Calculations on K4Sn5Si7P12 [Pm] with r2SCAN meta-GGA (remark: doubtful: it includes the strain energy of another functional's geometry) yield a mixing enthalpy with respect to Pnma KSn3P3 and Pnma KSi3P3 of 16.84 meV per atom.

Calculations on an atomically thin sheet of B2CTe [P3m1] (1-layer) with vdW-DF2 yield a theoretical VBM–CBM gap of 0.00 eV.

Calculations on the (11-20) surface of SrIn2As2 [P63/mmc] (8.6 Å film) with DFT (PBEsol) yield a theoretical VBM–CBM gap of 0.19 eV.

Calculations on an atomically thin sheet of AlInCdS4 [R3m] (2-layer-thick film) with DFT-LDA (remark: doubtful) yield an ionisation energy of 5.32 eV.